Nb₃Ti₂B₆ [Cmmm] by DFT-r2SCAN -> average imaginary part of the interband relative permittivity (800–2500 nm) 38
Ba2LaS3 [P-3m1] by r²SCAN+rVV10 -> reflectance dip wavelength 540 nm, dip reflectivity R_dip 5 %
Mo₆Fe₆LaSr₁₁O₃₆ [P1] by DFT-HSE06 -> computed band-gap energy 0.75 eV
CaCuP4O12 [C2/c] by r²SCAN shifted to the HSE06 gap -> RI at 589 nm (almost normal to the bc plane) 1.55, refractive index for 589 nm light polarised parallel to the b-axis 1.60, 589 nm refractive index for polarization 4° off the c-axis 1.61
CoBO₃ [R3̄c] by r²SCAN+U -> average Bader volume of Co 7.1 Å³, average Bader volume of B 1.4 Å³, average Bader volume of O 10.2 Å³
ZnPbCs₂O₄ [I4̄] by DFT-r2SCAN -> density of states effective mass for electrons 0.43 m0, effective DOS N_c (T = 300 K) 7e+18 cm^-3, energy distance from the lowest conduction band to the next 3.75 eV, effective hole mass 1.9 m0, effective hole mass for density of states calculations 1.8 m0, N_V (300 K) 6.3e+19 cm^-3
CrLiK₂Br₆ [P3̄m1] by r²SCAN+U+rVV10 shifted to the HSE06 gap -> refractive index for 589 nm light polarised normal to the c axis 1.94, refractive index at 589 nm for light polarized along c 1.93
SrMo₂O₁₁Se₂ [P1̄] by r²SCAN+rVV10 -> m*_e (∥ layers) 4.9 m0, density of states effective mass for electrons 7.8 m0, effective DOS N_c (T = 300 K) 5.5e+20 cm^-3, energy distance from the lowest conduction band to the next 0.09 eV, effective hole mass 3.5 m0, in-plane hole effective mass 3.8 m0
Zn₄Zr₅Sc [P4/mmm] by DFT-r2SCAN (remark: metallic, and in good metals electrons carry most of the heat) -> Pugh's ratio B/G 2.16, longitudinal sound velocity 5.02 km s⁻¹, shear-wave speed c_s 2.69 km s⁻¹, mean sound velocity v_m 3.00 km s⁻¹, characteristic Debye temperature Θ 332 K, theoretical minimum κ_L 0.80 W/mK
IrCrBiO₆ [P4₂nm] by r²SCAN+U -> mean Bader charge on bismuth atoms 2.47 e, mean Bader charge on chromium atoms 1.95 e, mean Bader charge on iridium atoms 1.96 e, mean Bader charge on oxygen atoms -1.06 e
BaCuScTeSe2 [Cmcm] by r²SCAN+rVV10 -> energy separation ΔE to the next valence band 0.12 eV
TiU₃Sb₅ [P6₃/mcm] by r²SCAN+rVV10 -> plasma energy ħω_p 2.42 eV, rms Fermi velocity ⟨v_F²⟩^(1/2) 2.90 ×10⁵ m/s, ρ_0 × λ 32.0 ×10⁻¹⁶ Ω m², lowest plasma frequency ω_p 1.78 eV, max. plasma freq. 3.35 eV, best-axis ρλ 18.6 ×10⁻¹⁶ Ω m²
Ca3GeS4 [Pmm2] by DFT-r2SCAN -> elastic modulus c11 114 GPa, elastic modulus c12 21.9 GPa, elastic modulus c13 44.8 GPa, elastic modulus c22 132 GPa, elastic modulus c23 19.8 GPa, elastic modulus c33 104 GPa
Sn₂Pd₄LaCa [P6̄m2] by DFT-r2SCAN -> volume 21.4 Å³/atom
Ga₂Fe₂LaB [P4/mmm] by DFT-r2SCAN -> volume 15.8 Å³/atom
Ba8Rh3RuO16 [I4/mmm] by DFT-r2SCAN -> mean combined spin moment of each Ru atom and the polarization it induces 2.85 μ_B
Mg₂BiNa₃O₆ [C2/m] by DFT-r2SCAN -> Pugh's ratio B/G 1.44, longitudinal sound velocity 6.14 km s⁻¹, shear-wave speed c_s 3.69 km s⁻¹, mean sound velocity v_m 4.08 km s⁻¹, characteristic Debye temperature Θ 538 K, theoretical minimum κ_L 1.5 W/mK
BaCa2Ag2In2 [R-3m] by DFT-r2SCAN -> volume-normalised absorption cross-section of a small spherical particle in water over 400–700 nm 32 μm²/μm³, volume-normalised absorption cross-section of a small spherical particle in water over 700–1350 nm 5.0 μm²/μm³
Cu₄P₃O₁₂ [C2/c] by DFT-r2SCAN -> mean Bader charge on copper atoms 1.37 e, mean Bader charge on phosphorus atoms 3.86 e, mean Bader charge on oxygen atoms -1.42 e
AlBaF₆ [R3̄m] by DFT-r2SCAN -> worst-axis resistivity scaling figure of merit ρ_0 × λ 197 ×10⁻¹⁶ Ω m², spin polarization P of the electric current -100 %
MnLaO₄ [I4₁/amd] by DFT-HSE06 -> highest Mn on-site moment magnitude within atom-centered spheres 1.54 μ_B
Sc7AsS5 [Cmcm] by DFT-r2SCAN -> elastic modulus c11 176 GPa, elastic modulus c12 74.0 GPa, elastic modulus c13 58.8 GPa, elastic modulus c22 159 GPa, elastic modulus c23 69.4 GPa, elastic modulus c33 175 GPa
LaScNi2 [Amm2] by DFT-r2SCAN -> worst-axis resistivity scaling figure of merit ρ_0 × λ 25.2 ×10⁻¹⁶ Ω m²
FeZnRb₄Cs₂O₅ [Cm] by r²SCAN+U shifted to the HSE06 gap -> n(0) 1.82, electronic part of the relative permittivity (ε_el) 3.32, index of refraction at 589 nm 1.90, birefringence Δn at long wavelengths 0.018, Δn(589 nm) 0.032, E_onset (direct absorption, α = 1/μm) 2.57 eV